First-principles data

Calculations on C3Ge [P-4m2, no. 115] with GFN1-xTB (tight binding) (remark: doubtful: the cell and its end members may not have kept one structure) yield an enthalpy of mixing ΔH_mix with respect to pure Fd-3m germanium and Fd-3m carbon of 1199 meV per atom.